Simulation summary

amorphous In-Ga-Zn-O (In:Ga:Zn = 3:1:1), O atom (bonded to 3 In and 1 Zn at 1.93 to 2.24 Å), quenched structure 2, no defects / HSE06 on r2SCAN geometries (remark: such values missed their lab check; a learned potential made the glass) / quadrupole coupling C_Q of ¹⁷O 3.77 MHz
amorphous In-Ga-Zn-O (In:Ga:Zn = 2:1:1), Ga atom (bonded to 4 O at 1.81 to 1.92 Å) (the higher in coupling of 2 such), quenched structure 5, no defects / LAK on r2SCAN geometries (remark: such values missed their lab check; a learned potential made the glass) / quadrupole coupling C_Q of ⁷¹Ga 14.6 MHz